We ran vdW-DF-cx on the (100) surface of BaMgY2O5 (Immm) (7.5 Å film) (remark: doubtful: it includes the strain energy of another functional's geometry) and found that its specific surface energy is 1.44 J m-2.
When substitutional vanadium on the Pb site (site 2 of 2) in Pb2NiPtO6 (R3, no. 146) (sublattice concentration 1/6) is calculated with r2SCAN meta-GGA (remark: not the ground state; doubtful: two programs disagree under PBEsol), the DOS near EF (about ±0.4 eV) is 0.221 states/eV per atom, the spin polarization ratio near the Fermi energy is -9.49 %, the net spin magnetic moment per cell is 5.054 μ_B and the largest on-site spin moment is 1.617 μ_B.